Task: estimate the r2SCAN+rVV10 result for the Pb1 S3(102) surface [P2_1/m] (terminated by Pb (out of PbS) over S (out of PbS) and S, from the bulk band edges).
Answer: electron affinity (EA) 4.12 eV

Q: What does r2SCAN with HSE06 band edges give for Tb_Er in Ag2 Er1 Se4 Tb1 [Cmm2] (defect formation energy minimized over growth conditions)?
A: The formation energy at the VBM for charge state 0 is -0.02 eV.

Task: estimate the HSE06 result for a nearest-neighbor In_Cd–Na_Cd pair in cubic CdTe.
Answer: binding energy of the complex for In_Cd^{+1} + Na_Cd^{-1} → (In_Cd–Na_Cd)^{0} (positive if bound) 0.32 eV

Q: What does r²SCAN give for the Pd1 Sc1 Y1(001) surface [Pnma] (terminated by Y over Pd)?
A: The scalar surface stress ½ Tr f (positive if tensile) is 0.9 N/m.

Q: What does r2SCAN with HSE06 band edges give for N_S in Cu2 Mg1 S4 Si1 [I-42m] (defect formation energy minimized over growth conditions) (remark: further charges may be stable)?
A: The formation energy at the VBM for charge state 0 is 2.52 eV and the formation energy at the VBM for charge state -1 is 3.29 eV.

Q: What does r²SCAN give for a statistically disordered mixed crystal of Zr0.75Lu0.25Ge2 [Cmcm]?
A: The mean nearest-neighbour Zr–Ge distance is 2.91 Å and the mean nearest-neighbour Lu–Ge distance is 2.93 Å.

Q: What does HSE06 give for a nearest-neighbor Cl_O–Na_Cu pair in cuprite Cu2O?
A: The binding energy of the complex for Cl_O^{+1} + Na_Cu^{0} → (Cl_O–Na_Cu)^{+1} (positive if bound) is 0.28 eV.

Q: What does r²SCAN give for neutral Vac_O in orthorhombic LaYO3 [Pnma] (8d site (0.19, 0.57, 0.69), O-rich conditions)?
A: The unrelaxed defect formation energy is 6.97 eV and the ΔM_tot is 0.0 μB.

Q: What does r2SCAN with HSE06 band edges give for Zr vacancy in Pb4ZrTi3O12 [I4mm] (remark: further charges may be stable)?
A: The number of unpaired electrons in the 0 charge state is 2 and the number of unpaired electrons in the -4 charge state is 0.00.

Task: estimate the HSE06 result for the (001) surface of CaB2O4 [Pbcn] (ending in O over B, from the bulk band edges).
Answer: ionisation energy 7.34 eV

Q: What does DD-RSH-CAM give for K_i in K1 La1 S2 [R-3m]?
A: The (+1/0) donor level above the valence band is 4.15 eV and the (+1/0) donor level below the conduction band is 0.07 eV.

Task: estimate the r2SCAN+rVV10 with HSE06 band edges result for Cr_Pd in Ge1 Pd1 S3 [C2/m] (defect formation energy minimized over growth conditions) (remark: further charges may be stable).
Answer: formation energy at the VBM for charge state +1 0.60 eV and formation energy at the VBM for charge state 0 0.83 eV

Task: estimate the PBE0 result for Zr on Si's site next to interstitial Na in alpha-quartz SiO2 [P3221] (remark: the host may rearrange around Zr_Si–Na_i(-1); the host may rearrange around Na_i(-1)).
Answer: binding energy of the complex for Zr_Si^{0} + Na_i^{-1} → (Zr_Si–Na_i)^{-1} (positive if bound) 1.11 eV

Q: What does r²SCAN give for Cd on Ga's site next to S on N's site in wurtzite GaN [P63mc]?
A: The lowest obtained energy ΔE_min at 3.23 Å defect spacing and charge 0, measured from the closest-pair configuration is -0.09 eV, the lowest obtained energy ΔE_min at 3.73 Å defect spacing and charge 0, measured from the closest-pair configuration is 0.11 eV, the lowest obtained energy ΔE_min at 3.74 Å defect spacing and charge 0, measured from the closest-pair configuration is 0.17 eV and the lowest obtained energy ΔE_min at 4.54 Å defect spacing and charge 0, measured from the closest-pair configuration is 0.25 eV.

Q: What does HSE06 give for the O6 Y3 Zr1(21-34) surface [R-3] (terminated by Y over YO2, Y and Zr2O8, from the bulk band edges)?
A: The ionisation energy is 3.07 eV.

Task: estimate the r2SCAN+rVV10 result for Mn2 Nb1 S6 [C2/m].
Answer: computed monolayer bandgap E_g 0.00 eV